| formula | space group | method | result |
|---|---|---|---|
| Li₂CuVO₄ | Pna2₁ | r2SCAN+U | ΔE_f -2.10 eV atom⁻¹ |
| CaBiO(PO₄) | P2₁/c | r2SCAN+rVV10 | average discharge voltage to a 1.5 V cutoff vs. Li metal 2.31 V; Li storage capacity down to 1.5 V 223 mAh/g; volumetric change when discharged against lithium to a 1.5 V cut-off 26 %; fraction of the capacity that full reduction of Bi could account for 100 % |
| Ca2TaCrC2N2 | P63/mmc | r²SCAN | magnetic moment 0.00 Bohr magnetons per atom |
| Lu2Fe4GeSiC2 | Cm | r²SCAN | magnetic moment 0.23 Bohr magnetons per atom |